DFT results

PET-OMAD-S (machine-learned potential) predicts that SbNb2AsO10 (space group Pm) (+1.2% biaxial strain in the (001) plane) has an average volume per atom of 13 Å^3/atom.
PBE predicts that Heusler AlRu2Ta (at 15 GPa) has a min. optical phonon freq. at Γ (imag. as negative) of 191.9 cm^-1.